| Formula | Symmetry | Case | Theory | Average DOS within approximately ±0.4 eV of the Fermi level [states/eV per atom] |
|---|---|---|---|---|
| HfGe | No. 62 | - | r²SCAN+D3(BJ) | 0.256 |
| V2Ru3Ir3 | No. 166 | superlattice with 1/1 periodicity | HSE06 | 0.637 |